Computed values

Task: estimate the MACE-MPA-0 (machine-learned potential) result for hexagonal BaNiS<sub>3</sub> (P6<sub>3</sub>/mmc).
Answer: volume 21.3 Å^3/atom

Task: estimate the SOGGA result for tetragonal TiMnCo<sub>4</sub>Sn<sub>2</sub> (P4/mmm) (superlattice, 1/1 stacking).
Answer: net magnetization 0.88 Bohr magnetons per atom